Compound, Space group, System, Functional, Remark, Highest optical phonon frequency at Γ [cm⁻¹]
tetragonal Bi2MgO6, P42/mnm, [001] axis strained uniaxially by +2%, r2SCAN, without LO-TO splitting, 665